Formula & Case & Method & Remark & Vertical level above valence band of Si0.5Ge0.5 (charge -1 to 0) [eV] & Relaxation energy after the vertical transition (charge -1 to 0) [eV] & Mass-weighted displacement ΔQ between the charge states (0/-1) [amu^½ Å] \\
\hline
interstitial O near the SiO$_2$/Si$_{0.5}$Ge$_{0.5}$(001) interface, with the Si$_{0.5}$Ge$_{0.5}$ strained to Si & 1.7 Å deep in Si$_{0.5}$Ge$_{0.5}$ from interface 1, bonded to 2 Si in the 0 charge state and to 3 Si in the -2 state & HSE06 hybrid DFT & one site in one model; one charge is only metastable; its depth differs with its charge; this method missed its lab check; includes rebonding & -0.15 & 4.49 & 16.1 \\